{"compound": "ferroelectric orthorhombic (Pca2_1) Hf0.5Zr0.5O2(111) sandwiched between short-circuited Ir(111) electrodes", "system": "6 cation planes thick, ordered alloy, fcc Ir strained to fit the film, abrupt single-domain model, polarization counted from cubic fluorite, with 1 O removed for each outermost cation at its top interface, polarized toward the top interface, at the interface that the polarization points toward", "method": "r2SCAN+rVV10", "remark": "not checked against measurements", "2D density of Zr(film)···Ir(electrode) close contacts [per nm²]": 17.7, "d_min(Zr_film–Ir_electrode) [Å]": 2.52, "average Zr(film)–Ir(electrode) contact distance [Å]": 2.93, "2D density of Hf(film)···Ir(electrode) close contacts [per nm²]": 22.1, "d_min(Hf_film–Ir_electrode) [Å]": 2.60, "average Hf(film)–Ir(electrode) contact distance [Å]": 3.17}